Simulation summary

Q: What does r2SCAN+rVV10 give for Ta3Nb4Mn [P4/mmm] (remark: doubtful: a missing or small moment may come from starting with too little spin, or none)?
A: The formation energy is 0.03 eV/atom.

Task: estimate the r2SCAN+SOC result for ThNF [R-3m].
Answer: formation energy -3.13 eV/atom

Task: estimate the PBEsol result for NaCuCd4In2S8 [Amm2, No. 38].
Answer: formation energy -0.63 eV/atom

Task: estimate the PET-OMAD-S (machine-learned potential) result for V8Ga2PbSi [I4/mmm, No. 139].
Answer: formation energy -0.08 eV/atom

Q: What does rVV10 give for HgTeSe2 [C2/m, No. 12]?
A: The formation energy is -0.07 eV/atom.

Task: estimate the r²SCAN result for RuCo4Si5 [Cmmm, No. 65] (remark: doubtful: it includes the strain energy of another functional's geometry).
Answer: formation energy -0.37 eV/atom

Task: estimate the MACE-MPA-0 (machine-learned potential) result for Cr4CP3 [C2, No. 5].
Answer: formation energy -0.08 eV/atom

Q: What does PBEsol give for RhPtGe2 [Pmn21, No. 31]?
A: The formation energy is -0.59 eV/atom.

Q: What does PBEsol give for NiAlNO [P4/nmm, No. 129]?
A: The formation energy is -1.23 eV/atom.

Q: What does PBEsol give for RbTlIn2ICl3 [Pm, No. 6]?
A: The formation energy is -1.03 eV/atom.

Task: estimate the PBEsol result for Fe3Sn [Fm-3m].
Answer: formation energy 0.04 eV/atom

Q: What does r²SCAN give for Ba2ZnAl [R3m]?
A: The formation energy is -0.20 eV/atom.

Q: What does PBEsol give for V2MoO6 [P42/mnm, No. 136]?
A: The formation energy is -2.28 eV/atom.

Task: estimate the BEEF-vdW result for HfTa2TiSi2 [Pmc21].
Answer: formation energy -0.64 eV/atom

Experiment gives GeO2 (hexagonal, P3121) a formation enthalpy of -132.58 kcal/mol, or -1.9164 eV/atom (298 K, fluorine bomb calorimetry).
Task: estimate the r²SCAN result for GeO2 [C2/m].
Answer: formation energy -1.77 eV/atom

Q: What does PET-MAD-S 1.6 (machine-learned potential) give for Ca4Ag16BiSb3 [P-43m, No. 215]?
A: The formation energy is -0.22 eV/atom.